A vacancy of Al in α-Al2O3 [R-3c] (charge -1, spin 1, about C1 symmetry, nucleus: O with 3 Al at 1.87 to 1.94 Å, with the most spin, mean of 2 alike) was studied in r2SCAN on HSE06 geometries, where its ¹⁷O quadrupolar coupling constant C_Q equals -11.2 MHz and its spin-up minus spin-down electron count in the atom's Voronoi cell equals 0.694 electrons.
Within r2SCAN on HSE06 geometries, a complex of a magnesium substitutional on hafnium and an oxygen-site vacancy in monoclinic HfO2 (charge +1, spin 1/2, on the O site with 3 Hf at a mean 2.08 Å, about C1 symmetry, nucleus: O with 1 Mg at 2.18 Å and 2 Hf at 2.18 to 2.28 Å, with the most spin) (remark: this charge is never the stable one) is found to have a ¹⁷O quadrupolar coupling constant C_Q of -12.6 MHz and a spin-up minus spin-down electron count in the atom's Voronoi cell of 0.747 electrons.
Within r2SCAN on HSE06 geometries, a gallium substitutional on silicon in alpha-quartz SiO2 (charge +1, spin 1, about C1 symmetry, nucleus: O with 1 Si at 1.69 Å and 1 Ga at 1.93 Å, with the most spin, mean of 2 alike) (remark: HSE06, which gave the structure, may spread the hole too far) is found to have a ¹⁷O quadrupolar coupling constant C_Q of -9.22 MHz and a spin-up minus spin-down electron count in the atom's Voronoi cell of 0.647 electrons.